| compound | space group | system | experiment | theory | remark | result |
|---|---|---|---|---|---|---|
| HfZr₂S₂Te₄ | No. 8 | - | - | optPBE-vdW | - | mean atomic volume 29.6 Å³ per atom |
| ZnSiPAs | I212121 | Ge substituting for As, 1 in 8 | - | GGA-PBEsol | doubtful | net spin magnetization integrated over the cell 0.182 μB; maximum spin magnetic moment on a single atom 0.037 μB |
| GaSb-I | - | Mn on the Ga site (Mn_Ga), site fraction 1/16 | - | r²SCAN | - | lattice parameter a 6.133 angstrom; average of the 4 shortest interatomic distances from the doping site 2.665 angstrom; relative change in volume per atom 0.147 % |
| lithium copper chloride Li₄CuCl₅ | No. 160 | - | - | GGA-PBEsol | - | E_f -1.58 eV/atom |
| Mg-Rh-Au compound Mg₈Rh₂Au | No. 12 | (001)-oriented surface, 18.5 Å thin film | - | BEEF-vdW | - | electronic DOS in a window of about ±0.2 eV centered on the Fermi energy 0.435 states/eV per atom |
| Mg2AgAlSe4 | I-42m | - | - | r²SCAN | - | E_f -1.11 eV/atom |
| nickel thallium selenide Ni₂TlSe₂ | No. 139 | (101)-oriented surface, 3.7 Å thin film | - | PET-OMAD-S (machine-learned potential) | - | surface energy σ 0.48 J m-2 |
| cesium silver bromide Cs₅AgBr₄ | No. 139 | - | - | GGA-PBEsol | - | K_0 11 GPa |
| Sr₂HgAsSb | No. 36 | (010)-oriented surface, 16.7 Å thin film | - | r²SCAN | - | valence band maximum below the vacuum level 2.70 eV |
| Hf4Mn | I4/m | Zr substituting for Hf, 1 in 20 | - | LDA | doubtful: it includes the strain energy of another functional's geometry | substitution energy E_sub 0.03 eV |
| AlAsO₄ | No. 65 | - | AlAsO4 (P3121): formation enthalpy -1431.1 kJ/mol (298.15 K) | r²SCAN | - | E_f -2.17 eV/atom |
| cesium technetium bromide Cs₂TcBr₆ | No. 225 | - | - | r2SCAN+SOC | doubtful: it includes the strain energy of another functional's geometry | E_f -1.32 eV/atom |
| Sc-Pt-Al compound ScPtAl | No. 62 | neutral Sc antisite on the Pt site (Sc_Pt), supercell size: 24 atoms | - | LDA | - | electronic DOS in a window of about ±0.4 eV centered on the Fermi energy 0.634 states/eV per atom |
| InTaOBr₄ | No. 1 | neutral Br vacancy defect (Vac_Br) (site 1 of 2), supercell size: 28 atoms | - | r2SCAN+rVV10 | - | average outward relaxation of the first-neighbor shell around the defect 0.406 angstrom; maximum host-atom displacement Δr_max 0.411 angstrom |
| gold tin germanide Au₃Sn₂Ge₂ | No. 12 | (001)-oriented surface, 12.5 Å thin film | - | r2SCAN+SOC | - | E_vac − E_F 4.56 eV |
| InAl₃PAs₃ | No. 160 | Ti on the In site (Ti_In), site fraction 1/4 | - | RS-DDH | - | calculated width of the largest electronic gap close to E_F 0.860 eV; calculated E_LUMO − E_HOMO 0.000 eV; net spin magnetization integrated over the cell 1 μB; maximum spin magnetic moment on a single atom 0.781 μB |
| Ba4SnP | P4/mmm | - | - | GGA-PBEsol | - | K_0 26 GPa |
| GeSi6 | I41/amd | - | - | r²SCAN | - | lattice parameter a 3.873 angstrom; lattice parameter c 38.24 angstrom |
| rubidium sodium mercury fluoride Rb₂NaHgF₆ | No. 225 | Ag on the Hg site (Ag_Hg), site fraction 1/4 | - | HSE06 | doubtful: the average over energy may be far from the value at the Fermi level itself, and can even change the other way | electronic DOS in a window of about ±0.4 eV centered on the Fermi energy 0.470 states/eV per atom |
| La₂YRhPd₂Sn₃ | No. 38 | (010)-oriented surface, 6.5 Å thin film | - | GGA-PBEsol | - | electronic DOS in a window of about ±0.2 eV centered on the Fermi energy 0.943 states/eV per atom |
| HfRuNiSi2 | I-4m2 | (100) surface, 7.6 Å film | - | LDA | doubtful: it includes the strain energy of another functional's geometry | surface energy σ 2.64 J m-2 |
| rhodium silicide Rh₃Si | No. 140 | Al on the Si site (Al_Si), site fraction 1/8 | - | r²SCAN | - | electronic DOS in a window of about ±0.4 eV centered on the Fermi energy 0.825 states/eV per atom |
| L12 TaRh₃ | - | Li on the Rh site (Li_Rh), site fraction 1/24 | - | GGA-PBEsol | - | electronic DOS in a window of about ±0.4 eV centered on the Fermi energy 0.623 states/eV per atom |
| Fe-Rh-Zn-In compound FeRh₄ZnIn₂ | No. 123 | - | - | r²SCAN | - | C13 147.5 GPa; C33 268.0 GPa; C44 95.94 GPa; maximum spin magnetic moment on a single atom 3.502 μB; Poisson's ratio (Voigt–Reuss–Hill average) 0.315 |